Compound; Space group; System; Method; Remark; Result
ordered NiGe0.5Si0.5; No. 11; (001) facet, 17.0 Å thick; DFT-LDA; -; density of states within about 0.2 eV of the Fermi level 0.348 states/eV per atom
Ag3Li; No. 139; (100) facet, 4.0 Å thick; PBEsol+SOC; doubtful: the k-mesh, or the interpolation on it, may be too coarse; density of states within about 0.2 eV of the Fermi level 0.197 states/eV per atom
rock-salt YBi; Fm-3m; -; GGA-PBEsol; -; "density of states within about 0.2 eV of the Fermi level 0.153 states/eV per atom; mean Fermi velocity 7.022 10⁵ m/s"
alpha-Fe; -; (001) facet, 11.2 Å thick; GGA-PBE; -; "density of states within about 0.2 eV of the Fermi level 1.279 states/eV per atom; spin polarisation near the Fermi level -7.52 %; largest spin moment on one atom 2.826 μB"
Rh2Al9; P21/c; (001) surface, 13.0 Å film; DFT-LDA; -; density of states within about 0.2 eV of the Fermi level 0.357 states/eV per atom
Se2V; No. 164; 2D slab, 4-layer stack; r²SCAN; not the ground state; "density of states within about 0.2 eV of the Fermi level 0.430 states/eV per atom; spin polarisation near the Fermi level 45.97 %; largest spin moment on one atom 1.193 μB"
CCr2Ga MAX phase; -; -; GGA-PBE; -; density of states within about 0.2 eV of the Fermi level 0.799 states/eV per atom
Co2Fe; -; (0001) slab, ~12 Å thick ({111} of the parent cubic lattice); PW91; -; "density of states within about 0.2 eV of the Fermi level 1.192 states/eV per atom; spin polarisation near the Fermi level -71.98 %; largest spin moment on one atom 2.479 μB"
CaN2; No. 139; (100) facet, 8.9 Å thick; DFT-LDA; -; density of states within about 0.2 eV of the Fermi level 0.574 states/eV per atom
CuFe; R-3m; (11-20) surface, 7.4 Å film; GGA-PBEsol; -; "density of states within about 0.2 eV of the Fermi level 0.854 states/eV per atom; spin polarisation near the Fermi level -51.91 %; largest spin moment on one atom 2.797 μB"
TaMoAs2I2; Cm; sheet, 1 layer; PBE+D3(BJ); doubtful; density of states within about 0.2 eV of the Fermi level 0.396 states/eV per atom
NbS4Se2Sn2; No. 8; -; DFT-LDA; -; density of states within about 0.2 eV of the Fermi level 0.230 states/eV per atom
face-centered cubic Ru; -; (001) facet, 20.7 Å thick; GGA-PBE; doubtful; density of states within about 0.2 eV of the Fermi level 1.252 states/eV per atom
Al2CS; No. 160; -; DFT-LDA; -; density of states within about 0.2 eV of the Fermi level 0.132 states/eV per atom
B2 AuZn; -; (110) facet, 9.0 Å thick; r²SCAN; -; density of states within about 0.2 eV of the Fermi level 0.236 states/eV per atom
Ag2Cu2Al; R3m; (11-20) surface, 4.2 Å film; GGA-PBEsol; doubtful; density of states within about 0.2 eV of the Fermi level 0.426 states/eV per atom